IrMgNaH₄ [P2₁/m] by r2SCAN => field gradient Vzz (Na) 1.64 ×10²¹ V/m², field gradient's asymmetry (Na) 0.91, quadrupole coupling size (Na) 4.13 MHz, highest NQR line (Na) 2.33 MHz, field gradient Vzz (Mg) 2.91 ×10²¹ V/m², field gradient's asymmetry (Mg) 0.65
Bi₂Sn₂In₃ [Immm] by r2SCAN+rVV10 => field gradient Vzz (Sn) 4.55 ×10²¹ V/m², field gradient's asymmetry (Sn) 0.04, field gradient Vzz (Bi) -9.02 ×10²¹ V/m², field gradient's asymmetry (Bi) 0.28, quadrupole coupling size (Bi) 92.1 MHz, highest NQR line (Bi) 15.2 MHz
GaFe₁₅Ge₄ [P4/mmm] by r2SCAN => shear modulus 71.8 GPa, Young's modulus 188 GPa, Poisson ratio 0.31, density 8.13 g/cm³, hydrostatic bulk modulus 164 GPa, universal anisotropy index 1.8
Sn₃Ca₂Sr₅N₂ [Cmmm] by r2SCAN => elastic constant (C44) 27.7 GPa, elastic constant (C55) 41.4 GPa, elastic constant (C66) 39.8 GPa
CsTlCuF6 [Imma] by HSE06 => theoretical least direct gap 3.14 eV, theoretical band gap with spin-orbit coupling 3.14 eV
CsK2Ag3Bi2 [R-3m] by r2SCAN+rVV10 => electrons per atom (filled shells, Bi 6s) 1.8, band centre from the valence band top (filled shells, Bi 6s) -10.08 eV, electrons per atom (filled shells, Bi 6p) 4.3, band centre from the valence band top (filled shells, Bi 6p) -1.10 eV
In₃Pt₂PdY₃ [P-62m] by r2SCAN => absorption of a small sphere in water (400 to 700 nm) 16 μm²/μm³, absorption of a small sphere in water (700 to 1350 nm) 6.7 μm²/μm³
TaCuRb₂Se₄ [Fddd] by r2SCAN+rVV10 => gap slope with pressure 8.0 meV/GPa, theoretical gap slope with log volume -0.16 eV, theoretical least direct gap slope with log volume -0.21 eV, hydrostatic bulk modulus 19.8 GPa
AuGd₂ [Pnma], Mössbauer signal from 155Gd nuclei by r2SCAN => mean isomer shift against a source in SmPd3 0.16 mm/s
CrMgLa₂O₆ [C2/m] by HSE06 => sizes of the largest moments within atomic spheres (Cr) 1.66 μB
C₁₀H₁₄O₅ [P-1] by r2SCAN+rVV10 => hole mass (at 17° from [1−10]) 6.7 m_e, hole mass (at 17° from the normal to the ab plane) 15 m_e, hole mass (at 10° from [110]) 42 m_e
Pt₄Pd₃Mo [I4/mmm] by r2SCAN => energy of formation -0.16 eV per atom
Ag3CuCl4 [I-42m] by r2SCAN+rVV10 => volume 20.7 Å³ per atom
NiRb₂Cl₅ [I4mm] by r2SCAN+U+rVV10 => energy above hull 85 meV/atom, density 2.98 g/cm³
GaIrLa₂ [P2₁/m] by r2SCAN => elastic constant (C44) 14.7 GPa, elastic constant (C55) 20.2 GPa, elastic constant (C66) 19.3 GPa, elastic constant (C15) 7.2 GPa, elastic constant (C25) 3.9 GPa, elastic constant (C35) 1.9 GPa
GaRuNb [P-62m] by r2SCAN => states at the Fermi level per eV per atom of its element (Nb 4d) 0.71, states at the Fermi level per eV per atom of its element (Ru 4d) 0.40, states at the Fermi level per eV per atom of its element (Ga 4s) 0.015, states at the Fermi level per eV per atom of its element (Ga 4p) 0.16
Ir₃Rh₂Y₂B₄ [Fmmm] by r2SCAN => reflectance (450 nm) 47 %, reflectance (550 nm) 50 %, reflectance (633 nm) 52 %, reflectance (650 nm) 51 %
SnBi₂AgSe₅ [Cmc2₁] by r2SCAN+rVV10 => shear modulus 10.4 GPa, Young's modulus 28.4 GPa, Poisson ratio 0.37, density 7.10 g/cm³, hydrostatic bulk modulus 36.7 GPa, universal anisotropy index 2.0
Sc5As2Se [Pnma] by r2SCAN => energy of formation -1.27 eV per atom
AlZnPtSc [F-43m] by r2SCAN => states at the Fermi level 0.39 per eV per atom
Gd₆H₂C₃O [C2/m] by HSE06 => theoretical band gap 0.00 eV
GaPt₄MgSc₂ [P4/mmm] by r2SCAN => states at the Fermi level 0.35 per eV per atom
BiInPd₂ [P4/mmm] by r2SCAN => states at the Fermi level 0.39 per eV per atom
Li2(OH)I [Pnma] by r2SCAN => elastic constant (C11) 21.4 GPa, elastic constant (C12) 5.3 GPa, elastic constant (C13) 15.9 GPa, elastic constant (C22) 44.9 GPa, elastic constant (C23) 8.6 GPa, elastic constant (C33) 29.4 GPa
Pt₆PdCaSr₂B₂ [R-3m] by r2SCAN => volume 17.1 Å³ per atom
AgPd₃Mn₂ [P4/mmm] by r2SCAN => states at the Fermi level per eV per atom of its element (Mn 3d) 0.14, states at the Fermi level per eV per atom of its element (Pd 4d) 0.093, states at the Fermi level per eV per atom of its element (Ag 4d) 0.064
KUSiO5(OH) [P21] by r2SCAN => field gradient Vzz (H) 4.01 ×10²¹ V/m², field gradient's asymmetry (H) 0.03, quadrupole coupling size (H) 0.277 MHz, highest NQR line (H) 0.210 MHz, field gradient Vzz (Si) -2.01 ×10²¹ V/m², field gradient's asymmetry (Si) 0.49
Mn9Al2Si8O24(OH)8 [P-1] by r2SCAN+U => energy above hull 0.0 meV/atom, density 3.49 g/cm³ [experiment: density = 3.48 g/cm³ (akatoreite, measured specific gravity)]
HfSi₂ [Fddd] by r2SCAN => interband ε2 (0.5 eV) 22, interband ε2 (0.75 eV) 17, interband ε2 (1 eV) 22, interband ε2 (1.25 eV) 23, interband ε2 (1.5 eV) 21, interband ε2 (2 eV) 22
Y₃SiSe₂ [Immm] by r2SCAN => colour CIELAB (L*) 63, colour CIELAB (a*) 0.00, colour CIELAB (b*) 0.00, colour CIELAB (C*) 0.00
HoKP₄O₁₂ [C2/c] by r2SCAN => elastic constant (C44) 35.2 GPa, elastic constant (C55) 33.3 GPa, elastic constant (C66) 28.5 GPa, elastic constant (C15) -2.2 GPa, elastic constant (C25) 4.7 GPa, elastic constant (C35) -2.1 GPa
VSnO₂ [C2/m] by HSE06 => sizes of the largest moments within atomic spheres (V) 1.55 μB